Calculated properties

| Formula | Symmetry | Case | Method | Remark | Result |
|---|---|---|---|---|---|
| Cu$_7$GeSi | P3m1 | - | PET-OMat-S (machine-learned potential) | - | elastic constant C11 211.5 GPa; elastic constant C12 106.7 GPa; elastic constant C13 76.23 GPa; elastic constant C33 226.8 GPa; elastic constant C44 22.51 GPa |
| rutile HfO$_2$ | - | - | PET-OMAD-S (machine-learned potential) | - | elastic constant C11 191.9 GPa; elastic constant C12 256.1 GPa; elastic constant C13 147.6 GPa; elastic constant C33 462.7 GPa; elastic constant C44 99.92 GPa |
| Ti$_6$InPb | P-6m2 | - | PET-OMAD-S (machine-learned potential) | - | elastic constant C11 4.60 GPa; elastic constant C12 254.1 GPa; elastic constant C13 74.97 GPa; elastic constant C33 183.3 GPa; elastic constant C44 12.26 GPa |
| bcc Sc | - | - | MACE-MPA-0 (machine-learned potential) | - | elastic constant C11 28.52 GPa; elastic constant C12 51.78 GPa; elastic constant C44 19.26 GPa |
| PdCoNi2 | F-43m | - | EAM (force field) | - | elastic constant C11 128.4 GPa; elastic constant C12 144.5 GPa; elastic constant C44 87.59 GPa |
| TiTaNi$_3$Al$_3$ | R3m | - | EAM (force field) | - | elastic constant C11 116.3 GPa; elastic constant C12 90.19 GPa; elastic constant C13 42.92 GPa; elastic constant C33 201.9 GPa; elastic constant C44 2.34 GPa |
| NdBC | I4mm | - | PET-OMat-S (machine-learned potential) | - | elastic constant C11 147.8 GPa; elastic constant C12 49.01 GPa; elastic constant C13 9.12 GPa; elastic constant C33 303.8 GPa; elastic constant C44 -16.19 GPa |
| Al4SbPS3 | P-6m2 | - | PET-OMAD-S (machine-learned potential) | - | elastic constant C11 147.0 GPa; elastic constant C12 73.44 GPa; elastic constant C13 38.84 GPa; elastic constant C33 113.6 GPa; elastic constant C44 -9.89 GPa |
| Ni3Ga | Fm-3m | - | DFT-r2SCAN | doubtful: the cell is unstable against strain in DFT | elastic constant C11 177.7 GPa; elastic constant C12 216.9 GPa; elastic constant C44 142.4 GPa |
| MgCd$_2$Cu$_3$O$_6$ | P3m1 | - | MACE-MPA-0 (machine-learned potential) | - | elastic constant C11 116.9 GPa; elastic constant C12 123.5 GPa; elastic constant C13 81.84 GPa; elastic constant C33 153.8 GPa; elastic constant C44 13.05 GPa |
| bcc Sn | Im-3m | at 0.5 GPa | MACE-MPA-0 (machine-learned potential) | - | elastic constant C11 49.36 GPa; elastic constant C12 55.00 GPa; elastic constant C44 17.65 GPa |
| Sn$_4$ZnSe$_5$ | I4/mmm | - | MACE-MPA-0 (machine-learned potential) | - | elastic constant C11 58.16 GPa; elastic constant C12 32.43 GPa; elastic constant C13 5.59 GPa; elastic constant C33 28.27 GPa; elastic constant C44 -2.15 GPa |
| CsKPdF$_6$ | F-43m | - | DFT-PBE | - | elastic constant C11 23.16 GPa; elastic constant C12 9.60 GPa; elastic constant C44 -0.19 GPa |
| cubic TiH$_2$ | - | - | DFT-PBEsol | doubtful: the cell is unstable against strain in DFT | elastic constant C11 127.4 GPa; elastic constant C12 163.4 GPa; elastic constant C44 -14.99 GPa |
| HfNb$_3$O$_8$ | I-42m | - | SevenNet-l3i5 (machine-learned potential) | - | elastic constant C11 296.6 GPa; elastic constant C12 150.7 GPa; elastic constant C13 80.04 GPa; elastic constant C33 208.4 GPa; elastic constant C44 -15.52 GPa |
| CuLaC$_2$O$_6$ | R-3 | - | SevenNet-0 (machine-learned potential) | - | elastic constant C11 54.60 GPa; elastic constant C12 135.9 GPa; elastic constant C13 49.51 GPa; elastic constant C33 74.56 GPa; elastic constant C44 -17.62 GPa |
| SnGeN$_2$ | R-3m | - | PET-OMat-S (machine-learned potential) | - | elastic constant C11 246.9 GPa; elastic constant C12 86.05 GPa; elastic constant C13 85.56 GPa; elastic constant C33 247.2 GPa; elastic constant C44 0.43 GPa |
| Ag$_2$S | Pn-3m | - | DFT-r2SCAN | - | elastic constant C11 50.13 GPa; elastic constant C12 50.56 GPa; elastic constant C44 -1.06 GPa |
| NbRuN$_2$ | P-6 | - | MACE-MPA-0 (machine-learned potential) | - | elastic constant C11 154.1 GPa; elastic constant C12 388.3 GPa; elastic constant C13 153.6 GPa; elastic constant C33 340.7 GPa; elastic constant C44 26.40 GPa |
| AgBi$_2$ | P6/mmm | - | SevenNet-l3i5 (machine-learned potential) | doubtful: the cell is unstable against strain in DFT | elastic constant C11 42.80 GPa; elastic constant C12 76.38 GPa; elastic constant C13 26.73 GPa; elastic constant C33 57.66 GPa; elastic constant C44 -6.81 GPa |
| LaYSc2O6 | P3m1 | - | MACE-MPA-0 (machine-learned potential) | - | elastic constant C11 182.8 GPa; elastic constant C12 162.6 GPa; elastic constant C13 99.12 GPa; elastic constant C33 177.8 GPa; elastic constant C44 69.32 GPa |
| CsCl-type ZrIr | - | - | SevenNet-0 (machine-learned potential) | doubtful: the cell is unstable against strain in DFT | elastic constant C11 169.6 GPa; elastic constant C12 191.5 GPa; elastic constant C44 33.78 GPa |
| CoAl2 | I4/mmm | - | EAM (force field) | - | elastic constant C11 41.94 GPa; elastic constant C12 81.02 GPa; elastic constant C13 66.77 GPa; elastic constant C33 152.9 GPa; elastic constant C44 35.65 GPa |
| BaYLi$_2$O$_5$ | P4/mmm | - | MACE-MPA-0 (machine-learned potential) | doubtful: it relaxed to a cell whose proportions differ from the given one's by over 8% | elastic constant C11 107.0 GPa; elastic constant C12 93.96 GPa; elastic constant C13 76.70 GPa; elastic constant C33 128.7 GPa; elastic constant C44 18.76 GPa |
| FeAu2CdZn4 | R-3m | - | PET-OMat-S (machine-learned potential) | - | elastic constant C11 148.4 GPa; elastic constant C12 85.05 GPa; elastic constant C13 66.81 GPa; elastic constant C33 114.1 GPa; elastic constant C44 9.92 GPa |
| Ga$_2$AlBN$_4$ | P3m1 | - | MACE-MPA-0 (machine-learned potential) | - | elastic constant C11 234.2 GPa; elastic constant C12 237.5 GPa; elastic constant C13 91.57 GPa; elastic constant C33 457.5 GPa; elastic constant C44 77.65 GPa |
| B2 TiPd | - | - | MACE-MPA-0 (machine-learned potential) | doubtful: the cell is unstable against strain in DFT | elastic constant C11 93.59 GPa; elastic constant C12 137.7 GPa; elastic constant C44 45.04 GPa |
| ScGd | Pm-3m | - | SevenNet-0 (machine-learned potential) | not the ground state | elastic constant C11 36.21 GPa; elastic constant C12 44.87 GPa; elastic constant C44 11.37 GPa |
| RbCuVN$_2$ | P-4m2 | - | PET-OMat-S (machine-learned potential) | - | elastic constant C11 153.2 GPa; elastic constant C12 72.91 GPa; elastic constant C13 23.52 GPa; elastic constant C33 111.5 GPa; elastic constant C44 -8.89 GPa |
| Al$_4$C$_2$Si | R3m | - | PET-OMat-S (machine-learned potential) | - | elastic constant C11 177.7 GPa; elastic constant C12 104.4 GPa; elastic constant C13 54.16 GPa; elastic constant C33 165.3 GPa; elastic constant C44 -16.44 GPa |
| PtNi$_3$Zn$_4$ | R3 | - | PET-OMat-S (machine-learned potential) | - | elastic constant C11 168.1 GPa; elastic constant C12 126.6 GPa; elastic constant C13 119.7 GPa; elastic constant C33 162.2 GPa; elastic constant C44 -8.80 GPa |
| K$_5$TeCl$_3$ | P-62m | - | PET-OMAD-S (machine-learned potential) | - | elastic constant C11 14.02 GPa; elastic constant C12 15.43 GPa; elastic constant C13 3.37 GPa; elastic constant C33 15.22 GPa; elastic constant C44 -0.55 GPa |